r2SCAN gives an O atom (bonded to 1 In, 2 Ga and 1 Zn; 3.24 Å from the defect) at an O vacancy holding one H (charge +1; as H on metal; the missing O was bonded to 3 In; nearest metals In at 2.0 Å, In at 2.2 Å, In at 2.2 Å, Ga at 3.0 Å and Zn at 3.1 Å) in amorphous multicomponent oxide with In, Ga and Zn cations in a mole ratio of 4:2:3 (remark: such values missed their lab check; a learned potential made the glass) a ¹⁷O quadrupole coupling constant (C_Q) of -1.67 MHz and an electric field gradient asymmetry parameter of 0.81.

LAK on r²SCAN geometries gives an O atom (bonded to 1 In and 2 Zn; to 1 In and 3 Zn without the defect; 3.81 Å from the defect) at interstitial H (charge -1; as H on metal; nearest metals In at 1.9 Å, In at 2.1 Å, Ga at 3.1 Å, Zn at 3.3 Å and Zn at 3.5 Å) in a-InGaZnO₄ (low density, 5.24 g/cc) (remark: such values missed their lab check; a learned potential made the glass; usually not the lowest form at this charge) a ¹⁷O quadrupole coupling constant (C_Q) of 2.37 MHz.

r2SCAN gives an O atom (bonded to 3 Ga; 3.45 Å from the defect) (the lower in coupling of 2 such) at an O vacancy holding one H (charge -1; as H on metal; the missing O was bonded to 4 Ga; nearest metals Ga at 1.2 Å, Ga at 1.5 Å, Ga at 3.2 Å, Ga at 3.4 Å and Ga at 3.4 Å) in Ga₂O₃ with an amorphous structure (remark: such values missed their lab check; a learned potential made the glass; metals trap two of the electrons, and in HSE06 such forms are almost never as stable as charge +1) a ¹⁷O quadrupole coupling constant (C_Q) of 4.27 MHz and an electric field gradient asymmetry parameter of 0.62.

LAK on r²SCAN geometries predicts that an O atom (bonded to 2 In and 1 Ga; 2.83 Å from the defect) at interstitial H (charge -1; as H on metal; nearest metals Ga at 1.6 Å, Zn at 2.1 Å, Ga at 2.6 Å, Zn at 2.7 Å and Ga at 3.1 Å) in amorphous multicomponent oxide with In, Ga and Zn cations in a mole ratio of 1:1:2 (remark: such values missed their lab check; a learned potential made the glass; usually not the lowest form at this charge) has a ¹⁷O quadrupole coupling constant (C_Q) of 4.81 MHz.

HSE06 on r²SCAN geometries gives an O atom (neighbours Ga at 1.89 Å (which has 5 O), In at 2.11 Å (6 O), In at 2.14 Å (5 O); 2.81 Å from the defect) at an O vacancy holding one H (charge -1; as H on metal; the missing O was bonded to 1 In and 2 Ga; nearest metals Ga at 1.9 Å, In at 2.0 Å, Ga at 2.4 Å, Ga at 3.4 Å and Ga at 3.6 Å) in In-Ga-O in the amorphous phase (In:Ga at. ratio 1:5) (remark: such values missed their lab check; a learned potential made the glass; metals trap two of the electrons, and in HSE06 such forms are almost never as stable as charge +1) a ¹⁷O quadrupole coupling constant (C_Q) of 3.46 MHz and an electric field gradient asymmetry parameter of 0.57.

HSE06 on r²SCAN geometries predicts that an O atom (bonded to 3 In and 1 Zn at 1.98 to 2.26 Å) in amorphous In-Ga-Zn oxide (In:Ga:Zn = 2:2:1) (defect-free, quenched sample 2) (remark: such values missed their lab check; a learned potential made the glass) has a ¹⁷O quadrupole coupling constant (C_Q) of 3.04 MHz.

r2SCAN gives an O atom (bonded to 1 In and 3 Zn at 1.97 to 2.11 Å) in In-Zn-O in the amorphous phase (In:Zn at. ratio 1:3) (melt-quench model no. 1, without defects) (remark: such values missed their lab check; a learned potential made the glass) a ¹⁷O quadrupole coupling constant (C_Q) of -2.39 MHz and an electric field gradient asymmetry parameter of 0.65.

HSE06 on r²SCAN geometries predicts that an O atom (bonded to 4 In; 3.11 Å from the defect) at interstitial H (charge -1; as a hydroxyl; nearest metals Ga at 2.4 Å, In at 2.6 Å, In at 2.7 Å, In at 2.8 Å and In at 3.2 Å) in amorphous multicomponent oxide with In, Ga and Zn cations in a mole ratio of 4:1:1 (remark: such values missed their lab check; a learned potential made the glass; metals trap two of the electrons, and in HSE06 such forms are almost never as stable as charge +1; includes a lasting rearrangement of the glass) has a ¹⁷O quadrupole coupling constant (C_Q) of 2.65 MHz.

r2SCAN predicts that an O atom (bonded to 1 In and 3 Ga; to 1 In and 2 Ga without the defect; 2.38 Å from the defect) at an O vacancy holding one H (charge -1; as H on metal; the missing O was bonded to 4 Ga; nearest metals Ga at 1.7 Å, Ga at 2.0 Å, Ga at 2.2 Å, Ga at 2.2 Å and Ga at 3.3 Å) in amorphous In-Ga oxide (In:Ga = 1:2) (remark: such values missed their lab check; a learned potential made the glass; it may ionize in a larger cell; metals trap two of the electrons, and in HSE06 such forms are almost never as stable as charge +1) has a ¹⁷O quadrupole coupling constant (C_Q) of -3.00 MHz and an electric field gradient asymmetry parameter of 0.41.

r²SCAN with semicore states predicts that an O atom (bonded to 4 In at 2.13 to 2.28 Å) in amorphous multicomponent oxide with In, Ga and Zn cations in a mole ratio of 2:3:1 (melt-quench model no. 2, without defects) (remark: such values missed their lab check; a learned potential made the glass) has a ¹⁷O quadrupole coupling constant (C_Q) of 4.12 MHz.

r²SCAN with semicore states predicts that an O atom (bonded to 1 In and 2 Ga at 1.84 to 2.12 Å) in amorphous multicomponent oxide with In, Ga and Zn cations in a mole ratio of 3:1:2 (melt-quench model no. 6, without defects) (remark: such values missed their lab check; a learned potential made the glass) has a ¹⁷O quadrupole coupling constant (C_Q) of 5.18 MHz.

LAK on r²SCAN geometries predicts that an O atom (bonded to 4 Zn; 1.83 Å from the defect) at an O vacancy (charge +2; the missing O was bonded to 1 In and 3 Zn; nearest metals Zn at 1.8 Å, Zn at 2.4 Å, Zn at 2.5 Å, Zn at 2.9 Å and In at 3.2 Å) in amorphous In-Ga-Zn oxide (In:Ga:Zn = 5:1:6) (remark: such values missed their lab check; a learned potential made the glass) has a ¹⁷O quadrupole coupling constant (C_Q) of -3.64 MHz.

HSE06 on r²SCAN geometries predicts that an O atom (bonded to 2 In and 2 Zn; 3.31 Å from the defect) at an O vacancy holding one H (charge +1; as H on metal; the missing O was bonded to 2 In and 1 Zn; nearest metals Zn at 1.9 Å, In at 1.9 Å, In at 2.1 Å, Zn at 3.4 Å and Zn at 3.5 Å) in In-Zn-O in the amorphous phase (In:Zn at. ratio 1:1) (remark: such values missed their lab check; a learned potential made the glass) has a ¹⁷O quadrupole coupling constant (C_Q) of -2.62 MHz.

LAK on r²SCAN geometries predicts that an O atom (bonded to 2 Ga and 1 Zn; to 3 Ga and 1 Zn without the defect; 3.34 Å from the defect) at interstitial H (charge -1; as a hydroxyl; nearest metals Ga at 2.3 Å, Zn at 2.6 Å, Ga at 2.7 Å, Zn at 2.9 Å and Zn at 3.3 Å) in amorphous multicomponent oxide with In, Ga and Zn cations in a mole ratio of 1:3:2 (remark: such values missed their lab check; a learned potential made the glass; metals trap two of the electrons, and in HSE06 such forms are almost never as stable as charge +1) has a ¹⁷O quadrupole coupling constant (C_Q) of 2.59 MHz.

LAK on r²SCAN geometries predicts that an O atom (neighbours Ga at 1.87 Å (which has 4 O), In at 2.15 Å (6 O), In at 2.19 Å (5 O), In at 2.62 Å (5 O); 2.85 Å from the defect) at interstitial H (charge -1; as H on metal; nearest metals In at 1.7 Å, Ga at 2.6 Å, Zn at 2.7 Å, Ga at 2.8 Å and Zn at 3.1 Å) in amorphous multicomponent oxide with In, Ga and Zn cations in a mole ratio of 2:1:3 (remark: such values missed their lab check; a learned potential made the glass; usually not the lowest form at this charge; includes a lasting rearrangement of the glass) has a ¹⁷O quadrupole coupling constant (C_Q) of 3.71 MHz and an electric field gradient asymmetry parameter of 0.19.

LAK on r²SCAN geometries predicts that an O atom (bonded to 3 Ga; to 2 Ga and 1 Zn without the defect; 2.82 Å from the defect) at interstitial H (charge +1; as a hydroxyl; nearest metals Ga at 2.3 Å, In at 2.4 Å, Ga at 2.5 Å, Ga at 2.8 Å and In at 3.0 Å) in amorphous In-Ga-Zn oxide (In:Ga:Zn = 2:1:1) (remark: such values missed their lab check; a learned potential made the glass) has a ¹⁷O quadrupole coupling constant (C_Q) of 4.63 MHz.

r2SCAN predicts that an O atom (bonded to 2 In and 1 Zn; 3.90 Å from the defect) at interstitial H (charge -1; as a hydroxyl; nearest metals In at 2.5 Å, Zn at 2.6 Å, In at 2.7 Å, In at 2.9 Å and In at 2.9 Å) in In-Zn-O in the amorphous phase (In:Zn at. ratio 2:1) (remark: such values missed their lab check; a learned potential made the glass; it may ionize in a larger cell; metals trap two of the electrons, and in HSE06 such forms are almost never as stable as charge +1; includes a lasting rearrangement of the glass) has a ¹⁷O quadrupole coupling constant (C_Q) of 5.42 MHz and an electric field gradient asymmetry parameter of 0.17.

LAK on r²SCAN geometries gives an O atom (bonded to 1 Ga and 2 Zn; 2.56 Å from the defect) at interstitial H (charge +1; as a hydroxyl; nearest metals Ga at 2.4 Å, Zn at 2.4 Å, Zn at 2.6 Å, Ga at 3.2 Å and Zn at 3.4 Å) in amorphous multicomponent oxide with In, Ga and Zn cations in a mole ratio of 1:3:6 (remark: such values missed their lab check; a learned potential made the glass) a ¹⁷O quadrupole coupling constant (C_Q) of 5.02 MHz.

HSE06 on r²SCAN geometries predicts that an O atom (bonded to 3 In and 1 Zn; 2.77 Å from the defect) (the highest in coupling of 3 such) at interstitial H (charge -1; as H on metal; nearest metals In at 2.0 Å, In at 2.0 Å, Zn at 2.4 Å, Zn at 2.8 Å and In at 3.6 Å) in amorphous multicomponent oxide with In, Ga and Zn cations in a mole ratio of 5:1:3 (remark: such values missed their lab check; a learned potential made the glass; usually not the lowest form at this charge) has a ¹⁷O quadrupole coupling constant (C_Q) of 2.69 MHz.

HSE06 on r²SCAN geometries gives an O atom (bonded to 3 In; to 4 In without the defect; 3.07 Å from the defect) at an O vacancy (charge +2; the missing O was bonded to 3 In; nearest metals In at 2.0 Å, In at 2.3 Å, In at 2.7 Å, In at 3.2 Å and In at 3.3 Å) in In-Zn-O in the amorphous phase (In:Zn at. ratio 5:1) (remark: such values missed their lab check; a learned potential made the glass; the sign means little, as η is near 1) a ¹⁷O quadrupole coupling constant (C_Q) of -2.18 MHz.

HSE06 on r²SCAN geometries predicts that an O atom (bonded to 2 In, 1 Ga and 1 Zn; 3.06 Å from the defect) at an O vacancy (charge +2; the missing O was bonded to 1 In and 2 Ga; nearest metals Ga at 2.0 Å, In at 2.1 Å, Ga at 2.3 Å, Zn at 2.7 Å and In at 3.4 Å) in amorphous multicomponent oxide with In, Ga and Zn cations in a mole ratio of 3:1:1 (remark: such values missed their lab check; a learned potential made the glass) has a ¹⁷O quadrupole coupling constant (C_Q) of -4.02 MHz.

HSE06 on r²SCAN geometries predicts that an O atom (bonded to 4 Zn; 3.87 Å from the defect) at an O vacancy holding two H (charge +2; as one H on metal and a hydroxyl; the missing O was bonded to 2 Ga and 1 Zn; nearest metals Ga at 1.4 Å, Zn at 1.9 Å, Ga at 2.3 Å, Zn at 3.6 Å and Zn at 3.6 Å) in Ga-Zn-O in the amorphous phase (Ga:Zn at. ratio 1:5) (remark: such values missed their lab check; a learned potential made the glass; includes a lasting rearrangement of the glass) has a ¹⁷O quadrupole coupling constant (C_Q) of 3.55 MHz.